| formula | system | method | remark | ΔE‡ relative to the separated reactants [eV] | surface reaction barrier starting from the adsorbed state [eV] | increase in TS energy caused by the inhibitor, relative to the uninhibited surface, each at its best site [eV] | E(adsorbed products) − E(separated reactants) [eV] |
|---|---|---|---|---|---|---|---|
| amorphous SiO$_2$ with 4.1 OH/nm² | reaction O-H* + Mo(cht)(CO)3 → O-Mo(CO)3(cht·H)* (Mo(cht)(CO)3 = tricarbonyl(cycloheptatriene)molybdenum) at a full inhibitor layer of acetic acid (bound by AcOH + OH* → C2H3O2* + H2O; 3.4 per nm²), less one molecule per cell,, 1.45 nm² cell | rev-vdW-DF2//r²SCAN+rVV10 | not checked against measurements; one patch of a glass that a learned potential made; the slab has a lower form | 0.48 | 1.18 | 0.44 | -0.29 |